First-principles data

When Br incorporated on the O sublattice in trigonal LiNbO3 is calculated with r2SCAN, the distance from the Br atom to its nearest neighbour, O (charge +7) is 1.66 Å, the displacement of the Br atom from the lattice site (charge +7) is 2.05 Å, the distance from the Br atom to its nearest neighbour, O (charge +5) is 1.72 Å, the displacement of the Br atom from the lattice site (charge +5) is 1.54 Å, the distance from the Br atom to its nearest neighbour, Li (charge +1) is 2.27 Å and the displacement of the Br atom from the lattice site (charge +1) is 0.35 Å.
We ran r2SCAN on Br on O's site in HfZrO4 in P-1 (an ordered alloy, on the 2i site with 1 Hf + 2 Zr + 1 O neighbours at a mean 2.20 Å) and found that its distance from the Br atom to its nearest neighbour, O (charge +3) is 2.02 Å and its displacement of the Br atom from the lattice site (charge +3) is 1.50 Å.